Compound  Space group  System  Functional  Result
CaRuIrSi2  I-4m2  -  r2SCAN meta-GGA  density of states within about 0.2 eV of the Fermi level 0.462 states/eV per atom
ZrRh2  Pnma  (100) face, 5.5 Å thin film  r2SCAN meta-GGA  density of states within about 0.2 eV of the Fermi level 0.779 states/eV per atom
Zr3In  P6_3/mmc  -  r²SCAN+D3(BJ)-ATM  density of states within about 0.2 eV of the Fermi level 0.878 states/eV per atom
Co2Ni7  P-31m  (11-20) surface, 6.4 Å film  DFT-LDA  density of states within about 0.2 eV of the Fermi level 1.456 states/eV per atom; spin polarisation near the Fermi level -76.67 %; largest spin moment on one atom 1.710 μB